Simulation summary

Ti2Au2C (P-3m1), face: (0 0 1)
functional: a learned potential, on slabs that it relaxed and DFT didn't
⟨γ⟩_Wulff (MLIP-relaxed slabs, not DFT-relaxed): 1.61 J/m2
relative area of the predominant {hkl} family on the equilibrium crystal shape (ECS), from MLIP-optimized slabs without DFT reoptimization: 32 %
Wulff shape flatness (MLIP-relaxed slabs, no DFT relaxation): 1.51
elongation of the Wulff construction from slabs optimized with a machine learning interatomic potential but not with DFT: 1
ECS sphericity from MLFF-relaxed slabs without DFT relaxation: 0.87
area fraction of {001} facets in the Wulff shape (MLIP-relaxed slabs, no DFT relaxation): 32 %

SrAlGeH (P3m1), face: (0 0 1)
functional: a learned potential, on slabs that it relaxed and DFT didn't
⟨γ⟩_Wulff (MLIP-relaxed slabs, not DFT-relaxed): 1.05 J/m2
relative area of the predominant {hkl} family on the equilibrium crystal shape (ECS), from MLIP-optimized slabs without DFT reoptimization: 28 %
Wulff shape flatness (MLIP-relaxed slabs, no DFT relaxation): 1.11
elongation of the Wulff construction from slabs optimized with a machine learning interatomic potential but not with DFT: 1
ECS sphericity from MLFF-relaxed slabs without DFT relaxation: 0.96
area fraction of {001} facets in the Wulff shape (MLIP-relaxed slabs, no DFT relaxation): 17 %

zirconium silicon selenide (P4/nmm), face: (0 0 1)
functional: a learned potential, on slabs that it relaxed and DFT didn't
⟨γ⟩_Wulff (MLIP-relaxed slabs, not DFT-relaxed): 0.90 J/m2
relative area of the predominant {hkl} family on the equilibrium crystal shape (ECS), from MLIP-optimized slabs without DFT reoptimization: 60 %
Wulff shape flatness (MLIP-relaxed slabs, no DFT relaxation): 3.25
elongation of the Wulff construction from slabs optimized with a machine learning interatomic potential but not with DFT: 1
ECS sphericity from MLFF-relaxed slabs without DFT relaxation: 0.74
area fraction of {001} facets in the Wulff shape (MLIP-relaxed slabs, no DFT relaxation): 60 %

PbZrMo2S6 (P63/mcm)
functional: a learned potential, on slabs that it relaxed and DFT didn't
⟨γ⟩_Wulff (MLIP-relaxed slabs, not DFT-relaxed): 0.73 J/m2
relative area of the predominant {hkl} family on the equilibrium crystal shape (ECS), from MLIP-optimized slabs without DFT reoptimization: 55 %
Wulff shape flatness (MLIP-relaxed slabs, no DFT relaxation): 3.05
elongation of the Wulff construction from slabs optimized with a machine learning interatomic potential but not with DFT: 1
ECS sphericity from MLFF-relaxed slabs without DFT relaxation: 0.77

LaYSiCl (P3m1), face: (0 0 1)
functional: a learned potential, on slabs that it relaxed and DFT didn't
⟨γ⟩_Wulff (MLIP-relaxed slabs, not DFT-relaxed): 0.69 J/m2
relative area of the predominant {hkl} family on the equilibrium crystal shape (ECS), from MLIP-optimized slabs without DFT reoptimization: 31 %
Wulff shape flatness (MLIP-relaxed slabs, no DFT relaxation): 1.66
elongation of the Wulff construction from slabs optimized with a machine learning interatomic potential but not with DFT: 1
ECS sphericity from MLFF-relaxed slabs without DFT relaxation: 0.87
area fraction of {001} facets in the Wulff shape (MLIP-relaxed slabs, no DFT relaxation): 31 %

La2Ga3 (Cmcm)
functional: a learned potential, on slabs that it relaxed and DFT didn't
⟨γ⟩_Wulff (MLIP-relaxed slabs, not DFT-relaxed): 0.99 J/m2
relative area of the predominant {hkl} family on the equilibrium crystal shape (ECS), from MLIP-optimized slabs without DFT reoptimization: 47 %
Wulff shape flatness (MLIP-relaxed slabs, no DFT relaxation): 1.54
elongation of the Wulff construction from slabs optimized with a machine learning interatomic potential but not with DFT: 1
ECS sphericity from MLFF-relaxed slabs without DFT relaxation: 0.88

Eu2YO4Br (R-3m)
functional: a learned potential, on slabs that it relaxed and DFT didn't
⟨γ⟩_Wulff (MLIP-relaxed slabs, not DFT-relaxed): 0.69 J/m2
relative area of the predominant {hkl} family on the equilibrium crystal shape (ECS), from MLIP-optimized slabs without DFT reoptimization: 52 %
Wulff shape flatness (MLIP-relaxed slabs, no DFT relaxation): 1.41
elongation of the Wulff construction from slabs optimized with a machine learning interatomic potential but not with DFT: 1
ECS sphericity from MLFF-relaxed slabs without DFT relaxation: 0.88

EuPb2Sb2 (P-3m1), face: (0 0 1)
functional: a learned potential, on slabs that it relaxed and DFT didn't
⟨γ⟩_Wulff (MLIP-relaxed slabs, not DFT-relaxed): 0.34 J/m2
relative area of the predominant {hkl} family on the equilibrium crystal shape (ECS), from MLIP-optimized slabs without DFT reoptimization: 53 %
Wulff shape flatness (MLIP-relaxed slabs, no DFT relaxation): 2.79
elongation of the Wulff construction from slabs optimized with a machine learning interatomic potential but not with DFT: 1
ECS sphericity from MLFF-relaxed slabs without DFT relaxation: 0.75
area fraction of {001} facets in the Wulff shape (MLIP-relaxed slabs, no DFT relaxation): 53 %